| formula | symmetry | system | method | remark | result |
|---|---|---|---|---|---|
| 6H-BaFeO3 | P63/mmc | neutral Fe vacancy (site 1 of 2), 30-atom cell, from the pure elements | DFT-r2SCAN | doubtful | formation energy 4.82 eV |
| AgNi2PdSc4 | R-3m, No. 166 | - | HSE03 | - | density of states within about 0.4 eV of the Fermi level 0.573 states/eV per atom |
| Al2CuPtRu2 | P4/mmm, No. 123 | - | DFT-r2SCAN | - | calculated band gap 0.00 eV |
| Hf2CrIn | P4/mmm | (110) surface, 11.5 Å film | TASK | doubtful | work function 4.03 eV |
| Ti2Fe | I4/mmm | (110) surface, 8.3 Å film | MACE-MPA-0 (machine-learned potential) | - | surface energy 1.92 J/m² |
| Ga2PBi | I-42d, No. 122 | (1 1 0) face, 6.2 Å film | SCAN | - | work function 4.72 eV |
| Zn2Cd3Mg3S8 | P-4, No. 81 | neutral Zn_{i} center, 32-atom cell, from the pure elements | WC | doubtful: it includes the strain energy of another functional's geometry | formation energy 2.61 eV |
| In4Co | R-3m, No. 166 | Ga_{In} center (12-fold site), 1 in 28 | r2SCAN+rVV10 | - | density of states within about 0.4 eV of the Fermi level 0.434 states/eV per atom |
| InAu3Y3Mg2 | Cm, No. 8 | Pd_{Au} center (next to 2 In, 4 Mg and 3 Y), 1 in 9 | DFT-r2SCAN | - | substitution energy 0.09 eV |
| Mo4V6Ti3Hf | Cm, No. 8 | - | PET-MAD-S 1.6 (machine-learned potential) | - | shear modulus (Hill average) 30.32 GPa; Young's modulus (Hill average) 85.18 GPa; highest zone-centre vibration of the computed cell 267.3 cm⁻¹; energy of mixing from Ti2V3Mo2 and Hf2V3Mo2 in the R-3m structure 3.287 meV/atom; Poisson's ratio (Hill average) 0.405; longitudinal speed of sound in a polycrystal 4.919 km/s |
| Al2GaTi3 | - | (100) thin film, about 8 Å thick ({112} on the underlying tetragonal axes), with Sn for the outermost Al | DFT-r2SCAN | - | density of states within about 0.2 eV of the Fermi level 0.816 states/eV per atom |
| Ni5Cu7 | P3m1 | - | DFT-HSE06 | doubtful: it includes the strain energy of another functional's geometry | formation energy 0.02 eV per atom |
| IrNbSr | P4/nmm, No. 129 | Hf_{Nb} center, 1 in 8 | DFT-PBEsol | - | density of states within about 0.4 eV of the Fermi level 0.817 states/eV per atom |
| AlCu2Co2 | R-3m, No. 166 | (10-11) face, 4.4 Å film | EAM (force field) | - | surface energy 1.75 J/m² |
| Sn2Se3Te | Pmn21 | - | r2SCAN+D3(BJ)-ATM | - | formation energy -0.35 eV per atom |
| Pb3Th5 | P63/mcm, No. 193 | Ga_{Pb} center, 1 in 12 | DFT-PBEsol | - | substitution energy 0.03 eV |
| SnGeO3 | P21/c, No. 14 | 2D form, 1 layer | rVV10 | - | ionization energy 6.27 eV |
| TiIrSi | Pnma | Sc substituting for Ti, 1 in 8 | r2SCAN+SOC | doubtful: it includes the strain energy of another functional's geometry | substitution energy -0.39 eV |
| T′-phase lanthanum copper oxide | - | Sc_{La} center, 1 in 10 | r2SCAN+D3(BJ)-ATM+SOC | - | density of states within about 0.4 eV of the Fermi level 0.129 states/eV per atom |
| Mo4Ti4C3N5 | P3m1, No. 156 | - | DFT-r2SCAN | - | density of states within about 0.4 eV of the Fermi level 0.490 states/eV per atom |
| InAg | P21/m, No. 11 | (1 0 0) face, 13.0 Å film | DFT-HSE06 | doubtful: it includes the strain energy of another functional's geometry | surface energy 0.56 J/m² |
| WNbGe4 | C2/m, No. 12 | (1 1 0) face, 12.4 Å film | DFT-PBEsol | - | work function 4.85 eV |
| In3ScS6 | P21/m, No. 11 | - | HISS | - | calculated band gap 2.60 eV |
| Ni8V | I4/mmm, No. 139 | (1 0 0) face, 11.1 Å film | DFT-r2SCAN | doubtful | magnetic moment 0.38 μB per atom |
| Cu4Ni4Rh | I4/mmm, No. 139 | (1 1 0) face, 10.7 Å film | DFT-PBEsol | - | work function 4.93 eV |
| PdTiTe4 | P-3m1, No. 164 | Pt_{Pd} center, 1 in 4 | mBEEF | doubtful: it includes the strain energy of another functional's geometry | substitution energy -0.35 eV |
| Ru5V7 | Cmmm, No. 65 | (0 1 0) face, 18.9 Å film | DFT-r2SCAN | - | surface energy 2.59 J/m² |
| Mo2S3Te | - | 2D form | DFT-r2SCAN | doubtful | electron affinity 4.75 eV |
| AgPt2Mg4 | R-3m, No. 166 | neutral H_{i} center, 28-atom cell, from the pure elements | DFT-HSE06 | doubtful: it includes the strain energy of another functional's geometry | formation energy -0.05 eV |
| GeSi4C2 | Cm, No. 8 | - | DFT-r2SCAN | - | density of states within about 0.4 eV of the Fermi level 0.162 states/eV per atom |
| TiCrN2 | P-3m1 | V substituting for Cr (site 2 of 2), 1 in 12 | MACE-MPA-0 (machine-learned potential) | not the ground state | substitution energy -1.21 eV |
| Al3GaAs4 | P3m1, No. 156 | neutral Vac_{As} center (site 4 of 8), 64-atom cell, from the pure elements | DFT (LDA) | doubtful: it includes the strain energy of another functional's geometry | formation energy 3.79 eV |